Calculated properties

We ran SevenNet-l3i5 (machine-learned potential) on PtCdSi [F-43m] and found that its mean atomic volume is 19.5 Å³/atom.
We ran PBEsol on half-Heusler hafnium nickel tin (ε_[111] = -3%, uniaxial) and found that its calculated direct band gap is 0.952 eV.